Formula & Symmetry & Functional & Transverse acoustic velocity v$_{T}$ in polycrystalline form [km/s] & Debye characteristic temperature from elastic data [K] \\
\hline
Na4Be4AsP3 & Imm2 & PET-MAD-S 1.6+D3(BJ) (machine-learned potential) & 4.643 & 592.0 \\
CdPb5Se6 & C2/m & PET-OMAD-S (machine-learned potential) & 1.597 & 176.6 \\
Au$_{2}$Nb$_{3}$Hf$_{3}$ & R32, #155 & PET-OMAD-S (machine-learned potential) & 2.246 & 282.6 \\
BGaAlP$_{3}$ & P3m1, #156 & PBEsol & 4.314 & 551.4 \\
ZnCd2HgS3Se & Pm & Stillinger-Weber (force field) & 2.448 & 280.3 \\
Sc6NiPd2Zn3 & Cmmm & PET-OMat-S (machine-learned potential) & 2.678 & 338.9 \\
PBiO$_{5}$ & C2/c, #15 & PBEsol & 2.388 & 329.7 \\
In$_{3}$ZrHf$_{5}$Mg$_{3}$ & P$\bar{1}$, #2 & PET-OMAD-S (machine-learned potential) & 1.980 & 239.8 \\
V$_{3}$Ti$_{2}$CN$_{4}$ & P$\bar{6}$m2, #187 & PBEsol & 5.302 & 845.7 \\
TlAgNa$_{2}$Br$_{2}$Cl$_{4}$ & P1, #1 & PBEsol & 1.319 & 149.5 \\
TiZrS$_{4}$ & Imma, #74 & r2SCAN & 3.076 & 363.3 \\
Ag2GaBSSe3 & P1 & PET-OMat-S (machine-learned potential) & 1.846 & 221.7 \\